crystal  symmetry  theory  shear modulus [GPa]  tensile modulus [GPa]
niobium gallium silicide NbGaSi  No. 63  r2SCAN meta-GGA  113  274